Crystal, System, Functional, Remark, Result
amorphous SiO2 with 4.1 OH/nm², "reaction [C4H12NSi]* + CoCp(CO)2 → [C4H12NSi]Co(C5H5)(CO)* + CO (CoCp(CO)2 = dicarbonyl(cyclopentadienyl)cobalt) at a full inhibitor layer of bis(dimethylamino)dimethylsilane (bound by SiMe2(NMe2)2 + H* → SiC4H12N* + C2H7N; 2.1 per nm²), less one molecule per cell,, 1.45 nm² cell, gas at 10 Pa", transition-state theory on HSE06-D3(BJ)//r2SCAN+rVV10, not checked against measurements; its electronic state is in doubt; one patch of a glass that a learned potential made; the reference layer relaxed to a lower form; the slab has a lower form; with estimated vibrations, "log10(r_net / s⁻¹) per site at 150 °C, competing reactions neglected -14.2; log10(r_net / s⁻¹) per site at 250 °C, competing reactions neglected -11.5; log10(r_net / s⁻¹) per site at 350 °C, competing reactions neglected -9.7"
clean (110) surface of molybdenum, "reaction Al(iBu)3 → Al(iBu)2* + iBu* (Al(iBu)3 = triisobutylaluminium) at a full inhibitor layer of (dimethylamino)trimethylsilane (bound by SiMe3(NMe2) → SiC5H14N* + ½ H2; 2.0 per nm²), less one molecule per cell,, 1.54 nm² cell, gas at 10 Pa", transition-state theory on optB88-vdW//r2SCAN+rVV10, not checked against measurements; with estimated vibrations, "log10(r_net / s⁻¹) per site at 150 °C, competing reactions neglected 3.4; log10(r_net / s⁻¹) per site at 250 °C, competing reactions neglected 2.9; log10(r_net / s⁻¹) per site at 350 °C, competing reactions neglected 2.5"
(2×1)-reconstructed Si0.5Ge0.5(100) with each dimer atom capped by one H, "bis(cyclopentadienyl)ruthenium adsorbed, 1.22 nm² cell", ωB97M-V//r2SCAN+rVV10, not checked against measurements; one random arrangement of the alloy, energy change on adsorption of the intact molecule (negative if bound) -0.68 eV
"Si(100)-(2×1), with one Cl on each dimer atom", "bis(ethylbenzene)molybdenum adsorbed, 1.18 nm² cell, gas at 10 Pa", transition-state theory on optB88-vdW//r2SCAN+rVV10, not checked against measurements; a structure isn't fully relaxed; an electron probably moves on adsorption, "log10 θ_eq of the intact molecule at 250 °C, neglecting reactions -2.3"
bare Ru(0001), "bis(cyclopentadienyl)cobalt adsorbed on a full inhibitor layer of acetic acid (bound by AcOH → C2H3O2* + ½ H2; 7.6 per nm²), 1.57 nm² cell, gas at 10 Pa", transition-state theory on rev-vdW-DF2//r2SCAN+rVV10, not checked against measurements; with estimated vibrations, "log10 θ_eq of the intact molecule at 250 °C, neglecting reactions -10.4"
bare TiN(100), "(1,3-cyclohexadiene)(p-cymene)ruthenium adsorbed on a full inhibitor layer of aniline (bound by aniline → C6H6N* + ½ H2; 4.5 per nm²), less one molecule per cell,, 1.78 nm² cell, gas at 10 Pa", transition-state theory on rev-vdW-DF2//r2SCAN+rVV10, not checked against measurements; its electronic state is in doubt; with estimated vibrations, "log10 θ_eq of the intact molecule at 250 °C, neglecting reactions -8.0"
(110)-oriented W with a (2×1) superstructure of O in threefold hollows (one O per two surface W atoms), "reaction [C4H9S]* + MoCl5 → Cl* + [C4H9S]MoCl4* at a full inhibitor layer of butanethiol (bound by BuSH → C4H9S* + ½ H2; 5.3 per nm²), less one molecule per cell,, 1.70 nm² cell, gas at 10 Pa", transition-state theory on optB88-vdW//r2SCAN+rVV10, "not checked against measurements; each molecule is taken to wait as the bound ion; from a constrained structure, not a true saddle; the adsorbed precursor is ionized, so this holds only at about one per cell; the reference layer relaxed to a lower form; the top may be a constrained point on the way into the layer; with estimated vibrations", "Arrhenius parameter E_a for the rate constant from the adsorbed state at 400 °C 0.69 eV; log10[k(400 °C)/s⁻¹] for the adsorbed precursor state reacting 7.2; log10 of the forward rate per site in s⁻¹ at 400 °C, ignoring the reverse reaction 4.1"
clean (001) surface of C54-type TiSi2, "reaction C6H6N* + H2 → aniline + H* at a full inhibitor layer of aniline (bound by aniline → C6H6N* + H*; 4.5 per nm²), 1.57 nm² cell, gas at 10 Pa", transition-state theory on rev-vdW-DF2//r2SCAN+rVV10, r2SCAN+rVV10 missed its lab check on layers' densities and losses; other bonds change too; the slab has a lower form, "log10 of the rate constant of the reverse reaction in s⁻¹ at 250 °C 4.1; E_A (Arrhenius) for volatile product desorption at 250 °C 1.50 eV; lg(k_des/s⁻¹) for gaseous product desorption, T = 250 °C 3.6"
amorphous Al2O3 with no terminating surface groups, "tetrakis(tert-butoxo)hafnium adsorbed, 1.11 nm² cell, gas at 10 Pa", transition-state theory on HSE06-D3(BJ)//r2SCAN+rVV10, not checked against measurements; crowded by its periodic images; one patch of a glass that a learned potential made, "log10 θ_eq of the intact molecule at 250 °C, neglecting reactions 0.0"
amorphous Ta2O5 with 4.7 OH per nm² after the reaction O-H* + Mo(PhEt)2 → O-Mo(PhEt)(PhEt·H)*, "reaction Mo(PhEt)(PhEt·H)* + H2 → MoH(PhEt)(PhEt·H)* + H* (with that H on an atom that held the fragment), 1.27 nm² cell", rev-vdW-DF2//r2SCAN+rVV10, not checked against measurements; a higher saddle may lie on the way; a lower path may exist; includes a rearrangement of the surface; one patch of a glass that a learned potential made; the adsorbed and transition states count from slightly different forms of the surface; the precursor's own reaction is doubtful; the reference surface isn't in its lowest form; the slab has a lower form; the surface rearranged as it relaxed, activation barrier from the adsorbed state 1.51 eV
wurtzite CoO(0001) with 5.7 bridging OH per nm² (a model of cobalt's native oxide), "reaction Ru(tmm)(CO)3 → Ru(tmm)(CO)2* + CO (Ru(tmm)(CO)3 = tricarbonyl(trimethylenemethane)ruthenium) at a full inhibitor layer of butylphosphonic acid (bound by BuPO3H2 → PC4H10O3* + H*; 2.8 per nm²), less one molecule per cell,, 1.40 nm² cell", r2SCAN+rVV10, "not checked against measurements; a product has no bond to the surface, and might desorb", energy change of reaction from isolated reactants to adsorbed products 0.07 eV
aminated monoclinic HfO2(001) surface with 3.8 NH2 and 3.8 OH groups per nm² (all in bridging sites), "RuO4 adsorbed, 1.06 nm² cell", transition-state theory on rev-vdW-DF2//r2SCAN+rVV10, not checked against measurements; includes a rearrangement of the surface; the slab has a lower form, "Arrhenius activation energy for molecular desorption (250 °C) 0.57 eV; 150 °C rate constant for desorption as the intact molecule, as log10(k/s⁻¹) 10.4; 250 °C rate constant for desorption as the intact molecule, as log10(k/s⁻¹) 11.7; 350 °C rate constant for desorption as the intact molecule, as log10(k/s⁻¹) 12.6"
β-Si3N4(0001) surface terminated with 6.0 Si-H and 6.0 NH groups per nm², "reaction Ru(dmbd)(CO)3 → Ru(dmbd)(CO)2* + CO (Ru(dmbd)(CO)3 = tricarbonyl(2,3-dimethylbutadiene)ruthenium), 1.50 nm² cell, gas at 10 Pa", transition-state theory on optB88-vdW//r2SCAN+rVV10, r2SCAN+rVV10 missed its lab check on sticking probabilities, Arrhenius parameter E_a for the rate constant from the adsorbed state at 250 °C 2.18 eV; log10[k(250 °C)/s⁻¹] for the adsorbed precursor state reacting -6.8; log10 of the rate constant of the reverse reaction in s⁻¹ at 250 °C 9.3; log10 of the reactive sticking coefficient at 250 °C -18.6
clean (0001) surface of cobalt, "reaction [C4H9O3P]H* + Ru(EtCp)2 → [C4H9O3P]Ru(EtCp)* + EtCpH (Ru(EtCp)2 = bis(ethylcyclopentadienyl)ruthenium) at a full inhibitor layer of butylphosphonic acid (bound by BuPO3H2 → PC4H10O3* + ½ H2; 5.4 per nm²), 1.47 nm² cell, gas at 10 Pa", transition-state theory on r2SCAN+rVV10, "not checked against measurements; from a constrained structure, not a true saddle; the final products' energy is unknown; with estimated vibrations", "log10(r_net / s⁻¹) per site at 150 °C, competing reactions neglected -84.9; log10(r_net / s⁻¹) per site at 250 °C, competing reactions neglected -69.0; log10(r_net / s⁻¹) per site at 350 °C, competing reactions neglected -58.1"
bare NiAl(110) surface, "reaction MoO2Cl2 → MoOCl2* + O* at a full inhibitor layer of aniline (bound by aniline → C6H6N* + ½ H2; 4.3 per nm²), 0.92 nm² cell", rev-vdW-DF2//r2SCAN+rVV10, "not checked against measurements; from a constrained structure, not a true saddle; the inhibitors move aside, over an unknown barrier; the top may be a constrained point on the way into the layer", "TS energy relative to separated reactants 1.02 eV; TS energy on the inhibited surface relative to that on the uninhibited surface, each at its best site 2.66 eV"
a-WO3 surface (4.1 OH nm⁻²) representing the native oxide of tungsten, "MoCl5 adsorbed on a full inhibitor layer of 3-hexyne (bound by hexyne + H* → C6H11*; 2.7 per nm²), 1.46 nm² cell, gas at 10 Pa", transition-state theory on r2SCAN+rVV10, not checked against measurements; one patch of a glass that a learned potential made; with estimated vibrations, "log10 θ_eq of the intact molecule at 400 °C, neglecting reactions -7.8"